Task: estimate the LDA result for zinc-blende-type Al₀.₆₇Sc₀.₃₃N alloyed with Zn and Hf at cation fractions of 2.08% and 2.08%, respectively (stress-free, one quasi-random Al30Sc16HfZnN48 cell) (remark: not checked against measurements).
Answer: lattice constant a 4.510 Å